* Ir2AgAuSn8 (I4/mmm), +4.5% shear strain between [001] and [100]: vdW-DF-cx density of states N(E) averaged over approximately E_F ± 0.4 eV 0.443 states/eV per atom
* In2AlGaN2Sb2 (Pm): r2SCAN+D4 formation energy -0.13 eV atom⁻¹